Calculated properties

| Formula | Space group | Case | Functional | Theoretical lowest direct bandgap [eV] | measured |
|---|---|---|---|---|---|
| wurtzite beryllium telluride | P6_3mc | - | HSE06 | 3.544 | BeTe (zinc blende, F-43m): smallest direct gap = 4.1 eV (300 K, optical reflection) |
| γ-trilithium arsenate | - | -1.5% equibiaxial strain in (001) | PBE0@PBE | 6.877 | - |
| In2GaAlN4 | P3m1 | - | HSE06@PBE | 1.510 | - |
| nitratine (NaNO3) | R-3c | - | GW (G₀W₀@PBEsol) | 7.474 | - |
| tungsten disulphide (WS2) | P6_3/mmc | +3% (0001) biaxial strain, out-of-plane dimension fixed | GFN1-xTB (tight binding) | 1.701 | unstrained WS2 (P63/mmc): smallest direct gap = 2.0 eV (300 K, A exciton transition energy, exciton binding not added) |
| 4H-carborundum | - | P63mc starting geometry | HSE06@PBE | 4.408 | SiC (cubic, F-43m): smallest direct gap = 6.0 eV (300 K) |
| TlReS4 | I4_1/amd | under an applied pressure of 2 GPa | PBEsol | 0.834 | - |
| B3NP2 | P3m1 | uniaxial [11-20] strain of -0.75% | PBEsol | 0.547 | - |
| InAlN2 | Pmn2_1 | - | HSE03 | 1.846 | Al0.5In0.5N (alloy, wurtzite, P63mc): optical gap = 2.56 eV (film, sputtered on sapphire, degenerate n-type 10^20-10^21 cm-3, Burstein-Moss shifted) |
| WMoO6 | P2_1 | uniaxial [010] strain of -2.25% | HSE06@PBE | 3.198 | - |
| PbSrTi2O6 | P4mm | on the lattice of BaSrTi2O6 | PBE+U | 2.797 | - |
| Al3GaS6 | R3 | uniaxial [0001] strain of +0.75% | HSE06@PBE | 2.952 | - |
| YSc2InN4 | P4mm | under an applied pressure of 7.5 GPa | HSE06 | 1.402 | - |
| stannic oxide (SnO2) | P4_2/mnm | same cell size and shape as WO2 | HSE06 | 3.402 | unstrained SnO2 (rutile, P42/mnm): band gap = 3.7 eV |
| SnSi7 | P-43m | - | GW (G₀W₀@PBE) | 0.693 | - |
| CuInC2O6 | R-3 | - | HSE06 | 2.094 | - |